| formula | symmetry | system | functional | remark | result |
|---|---|---|---|---|---|
| 4H-SiC | - | vacancy-fluorine pair (V_Si–F_i), 4H crystal, hexagonal (h) silicon lattice site, Q = 0, electron spin 3/2, roughly Cs defect geometry | r2SCAN on HSE06 geometries | a state with opposed spins is lower; not HSE06's ground state | integrated spin density summed over all C sites 2.72 electrons; integrated spin density summed over all F sites 0.13 electrons; integrated spin density summed over all Si sites 0.15 electrons |
| alpha-quartz SiO2 | - | vacancy-hydrogen pair (V_Si–H_i), charge +1, spin 1, about C1 symmetry, nucleus: Si with 4 O at 1.57 to 1.80 Å, part of the defect, 3.48 Å from the atom with the most spin | r2SCAN on HSE06 geometries | the isotropic part lacks core polarization | A_iso(²⁹Si) 0.04 MHz; ²⁹Si anisotropic hyperfine parameter b (with A∥ = a + 2b) -0.44 MHz |
| ordinary bond between two Si atoms close to where nitrided SiO2 meets the (001) face of silicon | - | 1.2 Å into the Si from interface 1, total charge 0, reaction: Si-Si + HCl → Si-Cl + H-Si | r2SCAN+rVV10 | one path at one site in one model; a route with other bond changes is lower; more than one step, with one saddle converged; not checked against measurements | forward reaction barrier 1.55 eV; backward barrier 1.59 eV |
| reaction MeCpH* → (MeCp)* + H* on Rh(211) | - | MeCpH: 1-methylcyclopentadiene | harmonic transition-state theory on RPBE//rev-vdW-DF2 | - | log10 of the forward rate coefficient in s⁻¹ at 200 °C 5.8; log10 of the forward rate coefficient in s⁻¹ at 300 °C 7.1; log10 of the forward rate coefficient in s⁻¹ at 400 °C 8.0; log10 kb (s⁻¹ per site, unit coverages) at 300 °C 4.0; log10 of the reactive uptake coefficient per gas-surface collision at T = 300 °C -0.1 |
| interstitial molecular H2 in amorphous InGaZnO4 quenched at 3 K/ps | - | mean of void-adjacent sites | HISS + transition-state theory with r2SCAN prefactors | a learned potential made the glass; not checked against measurements | log10 of the lowest-barrier hop rate per second for H2 migration, charge 0, at 100 °C -0.1; log10 of the lowest-barrier hop rate per second for H2 migration, charge 0, at 250 °C 3.4; log10 of the lowest-barrier hop rate per second for H2 migration, charge 0, at 400 °C 5.4 |
| monoclinic ZrO2 | P2_1/c | substitutional gallium impurity at the zirconium site | DFT-HSE06 | not checked against measurements | highest stable charge q 1 e; lowest stable charge state -1 e |
| a free-standing (010) film of 6 cation layers cut from polar orthorhombic (Pca21) HfO2 | - | polar axis c, with 1 HCl taken up on each face per 26 Å² cell | one-shot HSE06 on r2SCAN+rVV10 orbitals and geometries | this method missed its lab check; sensitive to the arrangement of H; the k-mesh can miss a band edge | average bulk-referenced IP of the two surfaces 9.28 eV |
| P42/nmc tetragonal Hf0.5Zr0.5O2 containing 6.25% aluminum and 6.25% tantalum on the metal sites | - | stress-free, Hf14Zr14Al2Ta2O64 SQS supercell, one configuration | r2SCAN+rVV10 | the tetragonal cell is distorted, and is tetragonal only on average | ⟨Z*⟩ of Al 3.25 e; ⟨Z*⟩ of Hf 5.23 e; ⟨Z*⟩ of Zr 5.31 e; ⟨Z*⟩ of Ta 6.15 e; ⟨Z*⟩ of O -2.60 e |
| WSi2 | I4/mmm | shear displacement of 1/2[1-11] across the (110) slip plane, glide-plane interlayer distance 2.29 Å, biaxially compressed by 2% parallel to the slip plane | LDA on r2SCAN geometries | not checked against measurements | unstable stacking-fault energy, also relaxed sideways 2177 mJ/m² |
| amorphous In-Ga-Zn oxide (In:Ga:Zn = 2:1:1) | - | O atom (neighbours In at 2.17 Å (which has 5 O), In at 2.21 Å (5 O), In at 2.21 Å (5 O), In at 2.25 Å (6 O); 2.99 Å from the defect) at an O vacancy (charge +1; the missing O was bonded to 1 In, 1 Ga and 1 Zn; nearest metals Zn at 1.7 Å, Ga at 2.0 Å, In at 2.2 Å, Ga at 2.8 Å and Zn at 3.5 Å) | DFT-r2SCAN | a learned potential made the glass; it may ionize in a larger cell; this form is never the stable one in HSE06 | integrated s spin density within the atom's PAW sphere 0.004 electrons; p-electron spin moment of the atom within its PAW sphere 0.040 electrons |
| gaseous BiPh | - | name: phenylbismuth | ωB97M-V without VV10//ωB97X-D3(BJ) | not checked against measurements | isotropic static electronic polarizability 18.0 Å3 |
| the gas-phase dissociation IrOI2 → IrOI + I | - | - | CCSD(T)//ωB97X-D3(BJ) | not checked against measurements; some of this molecule's thresholds have a large triples correction; includes a large, rough spin-orbit shift; a ground state's spin is unsure | ΔE_diss(0 K) 2.17 eV |
| amorphous 10:1:1 indium-gallium-zinc oxide | - | no defects | LAK on r2SCAN geometries | such values missed their lab check, which had only other elements; a learned potential made the glass | mean absolute C_Q(¹¹⁵In), avg. of 4 quenched samples 195 MHz; mean absolute C_Q(¹¹⁵In), min. of 4 quenched samples 189 MHz; average absolute indium-115 quadrupole coupling constant C_Q (largest of 4 quenched samples) 199 MHz; scatter (1σ) of the mean size of the quadrupole coupling C_Q of ¹¹⁵In (over 4 quenched samples) 4 MHz |
| BN | F-43m | substitutional molybdenum impurity at the boron site, +1 charge state with 2 unpaired e⁻, excluding scattering by free carriers | HSE06 (partly with r2SCAN force constants) + T-matrix and Boltzmann transport | the same calculation in r2SCAN missed its lab check on dopants that give free carriers; the defect's scattering is probably a little low; leaves out scattering by the defect's spin or reorientation; from a small supercell, whose images affect the defect strongly | defect density required to reduce the lattice thermal conductivity by 10% at 300 K 3.2e+18 per cm³; defect density required to reduce the lattice thermal conductivity by 50% at 300 K 5.2e+19 per cm³ |
| gas-phase reaction Ir(C5Me5)(C2H4)2 → Ir(C2H4)2 + C5Me5 | - | - | a collision-limit estimate on CCSD(T)//PBE0-D3(BJ) | not checked against measurements | log10 of an upper bound on the high-pressure rate constant in s⁻¹ at 200 °C -21.1; log10 of an upper bound on the high-pressure rate constant in s⁻¹ at 300 °C -13.8; log10 of an upper bound on the high-pressure rate constant in s⁻¹ at 400 °C -8.6 |
| MgO | Fm-3m | N on O's site next to a vacancy of Mg, in its lowest form at each charge | DD-r2SCAN | not checked against measurements | relaxation volume in charge state -2 with the Fermi level at the valence band maximum 7.2 Å3; trace of the relaxation volume tensor for q = -2, EF at the CBM -13.5 Å3 |